According to DFT (PBEsol), Co1 O1 (R-3m, No. 166) has a DOS within ~0.4 eV of EF of 0.828 states/eV per atom.
According to LDA (VWN), C2 Nb1 Ta1 (P-6, No. 174) has a DOS within ~0.4 eV of EF of 0.592 states/eV per atom.
At the DFT (LDA) level, C3 Hf1 Mo1 Ta1 (C2/c, No. 15) shows a DOS within ~0.4 eV of EF of 0.401 states/eV per atom.
At the RPBE level, Li2 O4 Zn1 (I41/amd, No. 141) shows a DOS within ~0.4 eV of EF of 1.216 states/eV per atom.
At the DFT (PBEsol) level, alpha-Co2Si shows a DOS within ~0.4 eV of EF of 0.993 states/eV per atom, a spin polarization ratio near the Fermi energy of -3.98 % and a maximum site-projected spin moment of 0.299 μB.
At the DFT (PBE) level, O8 Ru3 Ti1 (C2/m, No. 12) (-3% strain along the [001] axis, no transverse cell relaxation) shows a DOS within ~0.4 eV of EF of 0.687 states/eV per atom.
According to DFT (PBEsol), C6 Ta5 Zr1 (P2/m, No. 10) ((001) biaxial strain, ε = -3%) has a DOS within ~0.4 eV of EF of 0.309 states/eV per atom, an E_strained − E_unstrained of 42.47 meV per atom and a direction-averaged in-plane stress σip (positive for tension) of -21.10 GPa.
At the r²SCAN+SOC level, TaNb6C7 (R-3m) (on the lattice of TaNb6N7) shows a DOS within ~0.4 eV of EF of 0.338 states/eV per atom.
According to DFT (PBEsol), Ni3 Ru1 Si8 (Cmmm, No. 65) has a DOS within ~0.4 eV of EF of 0.234 states/eV per atom.
At the DFT (PBEsol) level, Ag1 Au1 Ga4 (Pmn21, No. 31) ((010) biaxial strain, ε = -0.8%) shows a DOS within ~0.4 eV of EF of 0.324 states/eV per atom, an E_strained − E_unstrained of 0.899 meV per atom and a direction-averaged in-plane stress σip (positive for tension) of -0.880 GPa.
At the DFT (r2SCAN) level, WMoTa2S8 (P3m1) (-1.5% biaxial strain in the (0001) plane) shows a DOS within ~0.4 eV of EF of 0.303 states/eV per atom.
According to DFT (r2SCAN), C5 Ge2 Si5 (Cm, No. 8) has a DOS within ~0.4 eV of EF of 0.262 states/eV per atom.